DFT results

When the Hf<sub>3</sub>Ge (130) surface (No. 86) is calculated with r²SCAN, the surface formation energy is 2.0 J m-2. When ScRbTe<sub>2</sub> (No. 166) (elements: metals) is calculated with r2SCAN+rVV10 (remark: another defect is cheaper), the minimum site-exchange energy of two unlike atoms is 4.28 eV. We ran r²SCAN on TaHf<sub>5</sub>N<sub>6</sub> (No. 12) (remark: 100% if the elements aren't told apart) and found that its dominant facet family's share of the equilibrium crystal shape (ECS) area is 67 %. We ran GGA-PBEsol on Sc2Ni2In (Cmmm) and found that its ρ is 6.31 g cm⁻³, its formation energy with respect to competing phases is 9 meV/atom and its density of states at the Fermi level is 0.61 per eV per atom.